Calculated properties

Crystal; Space group; Functional; Free-carrier plasma frequency [eV]; Fermi velocity v_F (rms) [×10⁵ m/s]; ρλ [×10⁻¹⁶ Ω m²]; Plasma frequency along the direction where it is lowest [eV]; Maximum plasma frequency [eV]; Electrical resistivity times electron mean free path (ρ·λ) for transport along the best axis [×10⁻¹⁶ Ω m²]
Y2ScZrP4; P2/m; DFT-r2SCAN; 4.14; 8.01; 23.2; 4.08; 4.20; 22.7